Calculated properties

(0001)-oriented β-Si3N4 covered by NH2 and NH species at respective areal densities of 6.0 and 6.0 per nm², etch step (*N)2(*NH)Hf(NH2) + HF(g) → (*N)2(*NH)HfF + NH3(g) (HF replacing NH2; Hf in place of the reacting Si atom; the site also has a dative bond to *NH), A_cell = 1.50 nm² by r2SCAN+rVV10 => length of the new Hf-F bond in the product 1.96 Å